DFT results

Crystal	Space group	Case	Method	Remark	Depth of the highest filled level below the vacuum level (on the side cut with O outermost) [eV]	Depth of the highest filled level below the vacuum level (on the side cut with Sr and O outermost) [eV]
SrTiO3 (111) surface	Pm-3m	cubic perovskite structure, 15.8 Å slab, relaxed in the 1×1 cell, a cut that shares one atomic plane's atoms between the two sides, with O outermost on one side and Sr and O on the other	DFT-r2SCAN	in r2SCAN the structure is unstable, or nearly so, even before it's strained; may depend on the slab's thickness; may be a surface state	7.35	5.22